V_S^{0} (site 1 of 6) in Cd4Hg3S6Se (R3m, rhombohedral) (42-atom supercell) was studied in GGA-PBEsol, where its computed occupied-unoccupied gap equals 0.000 eV.